Simulation summary

At the r²SCAN+rVV10 level, the reaction O-H* + Hf(NMe2)4 → O-Hf(NMe2)3* + HNMe2 (Hf(NMe2)4 = tetrakis(dimethylamido)hafnium) at a full inhibitor layer of hexafluoroacetylacetone (enol) (bound by Hhfac + OH* → C5HO2F6* + H2O; 2.5 per nm²) on amorphous HfO2 with 6.7 OH/nm² (A = 1.19 nm² per cell) (remark: not checked against measurements; a surface atom is drawn up, over an unknown barrier; an unconfirmed saddle; one patch of a glass that a learned potential made) shows a transition-state energy referenced to the reactants at infinite separation of 1.41 eV, a ΔE‡ (from the adsorbed state) of 2.08 eV and a change in transition-state energy due to the inhibitor (inhibited − uninhibited, most favorable site on each) of 3.46 eV. At the rev-vdW-DF2//r²SCAN+rVV10 level, the reaction [C6H5N]H* + MoO2Cl2 → [C6H5N]MoO2Cl* + HCl at a full inhibitor layer of aniline (bound by aniline → C6H6N* + H*; 1.4 per nm²) on dehydrated amorphous SiO2 with 1.4 free OH groups per nm² and strained, exposed Si atoms (A = 1.45 nm² per cell) (remark: not checked against measurements; one patch of a glass that a learned potential made; the slab has a lower form) shows a transition-state energy referenced to the reactants at infinite separation of 0.56 eV, a ΔE‡ (from the adsorbed state) of 1.14 eV, a reaction energy from the separated reactants to the adsorbed products of 0.09 eV and a net reaction energy with reactants and products at infinite separation of 0.41 eV. According to rev-vdW-DF2//r²SCAN+rVV10, the reaction HfCl4 → HfCl4* (between the inhibitors) at a full inhibitor layer of butyl(dimethylamino)dimethylsilane (bound by SiMe2(nBu)(NMe2) → SiC8H20N* + ½ H2; 2.0 per nm²), less one molecule per cell, on bare W(110) slab (A = 1.48 nm² per cell) (remark: not checked against measurements; the top may be a constrained point on the way into the layer) has a transition-state energy referenced to the reactants at infinite separation of -0.38 eV and a ΔE‡ (from the adsorbed state) of 0.13 eV. According to optB88-vdW//r²SCAN+rVV10, the reaction [C6H5N]H* + MoO2Cl2 → [C6H5N]MoO2Cl* + HCl at a full inhibitor layer of aniline (bound by aniline + OH* → C6H6N* + H2O; 4.5 per nm²), less one molecule per cell, on amorphous Al2O3 with 7.2 OH/nm² (A = 1.11 nm² per cell) (remark: not checked against measurements; one patch of a glass that a learned potential made; the slab has a lower form) has a transition-state energy referenced to the reactants at infinite separation of 0.07 eV, a ΔE‡ (from the adsorbed state) of 0.74 eV, a reaction energy from the separated reactants to the adsorbed products of -0.35 eV and a net reaction energy with reactants and products at infinite separation of -0.14 eV. According to RPBE//r²SCAN+rVV10, the reaction HfCp(NMe2)3 → C11H22HfN3* + H* (by C-H scission; HfCp(NMe2)3 = (cyclopentadienyl)tris(dimethylamido)hafnium) on Ru(0001), with a full layer of H in fcc hollows (1.01 nm² cell) (remark: r2SCAN+rVV10 missed its lab check on barriers) has a transition-state energy referenced to the reactants at infinite separation of 2.03 eV. According to rev-vdW-DF2//r²SCAN+rVV10, the reaction N-H* + MoCl5 → N-MoCl4* + HCl at a full inhibitor layer of benzoic acid (bound by PhCOOH + NH2* → C7H5O2* + NH3; 4.3 per nm²) on amorphous Si3N4 film surface with NH2 and NH site densities of 4.3 and 4.3 nm⁻², respectively (A = 1.16 nm² per cell) (remark: not checked against measurements; a higher saddle may lie on the way; an unconfirmed saddle; its edge-sharing tetrahedra may be unusually reactive; one patch of a glass that a learned potential made; the slab has a lower form) has a transition-state energy referenced to the reactants at infinite separation of 2.03 eV, a ΔE‡ (from the adsorbed state) of 2.63 eV and a change in transition-state energy due to the inhibitor (inhibited − uninhibited, most favorable site on each) of 2.87 eV. According to rev-vdW-DF2 on r²SCAN+rVV10 geometries, the reaction Si-C + CH3OH → Si-OCH3 + H-C of one molecule with one Si-C bond in non-crystalline SiCN hydrogenated to 39 at.% H (cell formula Si36N22C28H54) (averaged over 3 representative bonds) (remark: barely checked against measurements; the glass is a bond-switching model; probably about 0.2 eV too low, to judge by coupled cluster on molecules; many such bonds gave no path) has a transition-state energy relative to the gas-phase molecule and pristine glass of 2.50 eV and a reaction barrier measured from the molecule's most stable state beside the bond of 3.03 eV. At the rev-vdW-DF2//r²SCAN+rVV10 level, the reaction [C4H9S]* + GaMe3 → Me* + [C4H9S]GaMe2 (GaMe3 = trimethylgallium) at a full inhibitor layer of butanethiol (bound by BuSH → C4H9S* + ½ H2; 5.9 per nm²) on bare Mo(110) slab (A = 1.54 nm² per cell) (remark: not checked against measurements; a higher saddle may lie on the way; from a constrained structure, not a true saddle) shows a transition-state energy referenced to the reactants at infinite separation of 2.31 eV and a ΔE‡ (from the adsorbed state) of 2.65 eV.